Simulation summary

Q: What does r²SCAN give for diffusion of the As_P-v_P complex in zinc-blende gallium phosphide (space group F-43m) (path: the lowest for long-range travel, charge +1) (remark: not checked against measurements)?
A: The migration barrier is 2.85 eV, the migration volume (positive if pressure raises the barrier) is 4.8 Å³, the slope of the migration barrier with tensile biaxial strain in the (001) plane (minimum over orientations) is -156 meV/%, the slope of the migration barrier with tensile biaxial strain in the (001) plane (maximum over orientations) is 211 meV/%, the slope of the migration barrier with tensile strain under uniaxial stress along [110] (minimum over orientations) is -110 meV/% and the slope of the migration barrier with tensile strain under uniaxial stress along [110] (maximum over orientations) is 135 meV/%.

Task: estimate the rev-vdW-DF2 result for the band of the bend of OH bonded to Si (the highest in wavenumber of 3 such; one mode per cell) at the reacting site after the step O-H* + Si(nPr)(OMe)3 → O-Si(OMe)3* + C3H8 on α-cristobalite SiO2(101) with a single-silanol density of 4.9 nm⁻² (supercell cross-section 1.6 nm²) (remark: such values missed their lab check in r2SCAN+rVV10; the product may have lower forms).
Answer: harmonic wavenumber 1038 cm-1

Task: estimate the PBEsol on r2SCAN geometries result for La_i in amorphous SnO2 (E_F = E_g/2 above the VBM) (remark: not checked against measurements; a learned potential made the glass).
Answer: most stable charge state 3 e

Task: estimate the LAK on r2SCAN geometries result for an O atom (bonded to 2 In, 1 Ga and 1 Zn at 1.82 to 2.53 Å) in amorphous In-Ga-Zn-O (In:Ga:Zn = 2:1:2) (quenched sample no. 5, free of defects) (remark: such values missed their lab check; a learned potential made the glass).
Answer: quadrupole coupling C_Q of ¹⁷O 2.61 MHz

Task: estimate the RPBE on r2SCAN+rVV10 geometries result for the short-circuited Ru/wz-Al0.67Sc0.33N/Ru heterostructure with all layers (0001)-oriented (8 cation planes thick, ordered alloy with zigzag chains of the rarer cation, hcp Ru strained to fit the film, abrupt single-domain model, with 1/3 N added for each outermost cation at its top interface, polarized toward the top interface) (remark: not checked against measurements).
Answer: out-of-plane electric field in the film (negative if it opposes the polarization) 2.8 MV/cm

Q: What does rev-vdW-DF2 give for a bilayer of SnSSe (S-Sn-Se from the bottom) midway between AbC AcB and AbC BaC stacking (sites lettered from the bottom, anions in capitals) (remark: not checked against measurements; sensitive to the choice of valence shells)?
A: The energy relative to AbC AcB stacking is 16.56 meV per unit cell and the interlayer spacing between the facing atomic planes is 3.083 Å.

Task: estimate the r²SCAN result for Zr dissolved in hafnium carbide (space group Fm-3m) (chemical-potential range limited by precipitation of the pure elements or by vacancies forming spontaneously, without other compounds as competing phases) (remark: this method missed its lab check; this route is in doubt).
Answer: equilibrium activation energy of diffusion by Hf vacancies, from its most stable site (Hf-rich) 13.21 eV and equilibrium activation energy of diffusion by Hf vacancies, from its most stable site (C-rich) 11.77 eV

Q: What does HSE06 ΔSCF on r2SCAN+rVV10 geometries give for a Cl atom (bonded to Si of the surface) of reacted SnCl4 (split into Cl3Sn (on Si) and Cl (on Si)) on Si(100)-(2×1), with one OH and one H on each dimer, and every OH on the same side of the row (coverage 0.85 per nm²) (remark: not checked against measurements; the surface is metastable, as it has a lower form; other products may be lower)?
A: The core-level Cl 2p3/2 binding-energy shift (relative to Cl bonded to Sn in gaseous SnCl4) is -2.57 eV.

Task: estimate the r2SCAN+rVV10 result for the reaction Ge-Se + H2S → Ge-SH + H-Se of one molecule with one Ge-Se bond in amorphous-phase GeSe2 (at the transition state of one 2.38-Å bond, selected as giving a low product energy, whose attacked Ge carries 4 Se and whose leaving Se carries 2 Ge set at 81° to the bond) (remark: a learned potential made the glass).
Answer: imaginary wavenumber with the rest of the glass held still 156 cm-1, distance from the attacked Ge to the leaving Se 3.07 Å, distance from the attacked Ge to the molecule's S 2.49 Å, distance from the molecule's S to the transferred H 1.40 Å and distance from the leaving Se to the transferred H 2.20 Å

Task: estimate the r²SCAN result for N_O–N_O in cubic scandium oxide (space group Ia-3) (charge +2, C2 symmetry, local vibrational mode: the only one, mainly a stretch of N-N).
Answer: share of the mode's kinetic energy (on one of the defect's two N) 0.50, share of the mode's kinetic energy (on the other of the defect's two N) 0.50 and angle of the motion from a ⟨110⟩ direction (for the other of the defect's two N) 4 degrees

Task: estimate the HSE06 result for the Li_i defect in rock-salt lead sulfide.
Answer: distance from the Li atom to its nearest neighbour, S (charge +1) 2.46 Å

Q: What does DD-RSH-CAM give for the Y_Sn defect in rutile tin dioxide (space group P4_2/mnm) (remark: the carriers may be the host's own; a charge may not be stable; the host's gap may be too wide; this method missed its lab check)?
A: The transition level above valence band (+1/0) is 1.47 eV and the transition level below conduction band (+1/0) is 2.67 eV.

Q: What does rev-vdW-DF2 give for Cl transfer to the surface (MoO2Cl* → MoO2* + Cl*) on the Si-terminated Mo3Si(110) slab with a preadsorbed O layer of 8.9 atoms nm⁻² (cell cross-section 1.35 nm^2) (remark: this method missed its lab check on clean surfaces' barriers; the layer has a lower arrangement that the search missed; the surface itself rearranges; the layer rearranges into a higher form than its reference, and a lower one may exist)?
A: The energy of the transition state less that on the clean surface, both relative to the gas is 0.68 eV.

Task: estimate the HSE06 result for Cl_i defect in amorphous In-Ga-Zn oxide, cation ratio In:Ga:Zn = 1:2:1 (site where it sits as a chloride ion in charge state -1, Cl bonded to Ga at 2.39 Å and Zn at 2.43 Å, E_F at the CBM, relative to ½Cl2) (remark: a learned potential made the glass; not checked against measurements; one site in one model; includes a lasting rearrangement of the glass).
Answer: formation energy (charge -1) -0.73 eV

Q: What does r2SCAN with HSE06 band edges give for the Pt_i defect in wurtzite indium nitride (μ_Pt = -1.88 eV referenced to elemental Pt) (remark: an unsure finite-size correction; a lower state may be missing; not checked against measurements)?
A: The formation energy with Fermi level at valence band top (charge +2) is 4.30 eV, the formation energy with Fermi level at valence band top (charge +1) is 4.67 eV and the formation energy with Fermi level in mid gap is 4.97 eV.

Task: estimate the harmonic transition-state theory on RPBE//rev-vdW-DF2 result for the reaction Al(CH3CH(CH2)CH3)2(CH3O)* → Al(CH3CH(CH2)CH3)(CH3O)* + CH3CH(CH2)CH3* on Al-terminated D023-ZrAl3(110) (remark: no saddle, as the path falls straight to the products).
Answer: log10 of the forward rate constant in s⁻¹ (200 °C) 12.8, log10 of the forward rate constant in s⁻¹ (300 °C) 12.8, log10 of the forward rate constant in s⁻¹ (400 °C) 12.8, log10 of the backward rate constant in s⁻¹ (300 °C, per site at unit coverages) 7.0 and log10 of the reaction probability per collision from the gas (300 °C) -1.7

Q: What does r²SCAN give for Si-site In near the a-SiO2/a-InGaZnO4 interface (5.5 Å into the amorphous SiO2 from interface 1, at a site bonded to 4 O, Fermi level at the VBM of amorphous InGaZnO4, against tetragonal In and Si) (remark: one site in one model; not checked against measurements)?
A: The formation energy (charge 0) is 7.79 eV and the formation energy (charge -1) is 8.01 eV.

Task: estimate the r2SCAN+rVV10 result for the band of the bend of NH bonded to two Si (mixed with the bend of CH bonded to two C and Ru; 2 modes per cell) at the reacting site after the step N-H* + Ru(EtCp)(dmpd) → N-Ru(EtCp)* + Hdmpd (dmpd = 2,4-dimethylpentadienyl) on β-Si3N4(0001) with 6.0 NH2 and 6.0 NH per nm² (1.5 nm² cell) (remark: not checked against measurements; the product may have lower forms).
Answer: infrared intensity (per cell, field normal to the surface) 5.6 km/mol

Task: estimate the ωB97M(2) with measured sublimation enthalpies and rev-vdW-DF2's formation energy of the solid result for the reaction Cu(hfac)2(g) + [AlI3]2(g) + 21/2 H2(g) → CuAl(s) + Al(hfac)I2(g) + CH3CCH(g) + C2H4(g) + 2 H2O(g) + 6 HF(g) + 4 HI(g) (hfac: hexafluoroacetylacetonate) (remark: the same calculation in ωB97M-V missed its lab check).
Answer: reaction enthalpy at 298 K -1.12 eV

Task: estimate the r2SCAN ΔSCF result for Ba_Hf–Ti_Hf in m-hafnium oxide (charge -2, atom: Ba with 8 O at 2.38 to 3.26 Å, part of the defect) (remark: such values missed their lab check, which had only other elements).
Answer: core-level Ba 3d binding-energy shift (relative to Ba on Hf's site at charge -2) 0.40 eV, initial-state part of the Ba 3d shift (relative to Ba on Hf's site at charge -2) 0.41 eV and final-state (screening) part of the Ba 3d shift (relative to Ba on Hf's site at charge -2) -0.01 eV

Task: estimate the rev-vdW-DF2 on r2SCAN+rVV10 geometries result for the reaction B-O + H2 → B-H + H-O of one molecule with one B-O bond in borosilicate glass (Si30B8O72 model, Si:B = 15:4) (single representative site, bond length 1.37 Å, bond angle 118° at the leaving O, nearest neighbors 3 O for the attacked B and 1 B and 1 Si for the leaving O) (remark: not checked against measurements; the glass is a bond-switching model).
Answer: energy of the molecule beside the bond before it reacts (relative to the free gas and the empty glass) 0.56 eV

Task: estimate the rev-vdW-DF2 result for a MoS2 monolayer on a polar α-In2Se3 monolayer (√7×√7 on 2×2 cells, rotated by 19°, the polar layer strained to fit, the polar layer's dipole towards MoS2, which lies on its fourfold side) (remark: not checked against measurements; sensitive to the choice of valence shells).
Answer: interlayer binding energy 14.81 meV/Å² and interlayer spacing between the facing atomic planes 3.290 Å

Q: What does optB88-vdW//rev-vdW-DF2 give for N2H4* → NH2NH* + H* on Ru(0001) already carrying 5.9 × 10¹⁴ C2H5/cm² (cell cross-section 1.02 nm^2) (remark: the same calculation in rev-vdW-DF2 missed its lab check on clean surfaces' barriers)?
A: The activation barrier from the adsorbed reactant is 0.63 eV, the reverse activation barrier from the separately adsorbed products is 1.51 eV and the energy of the transition state less that on the clean surface, both relative to the gas is 0.89 eV.

Q: What does RPBE//rev-vdW-DF2 give for HCl adsorbed on Ru/Si-terminated CsCl-type RuSi(110) precovered with 7.2 Cl per nm² (cell cross-section 0.97 nm^2) (remark: the same calculation in rev-vdW-DF2 missed its lab check on clean surfaces; an adsorbed state may be short-lived)?
A: The adsorption energy (negative if bound) is 0.16 eV.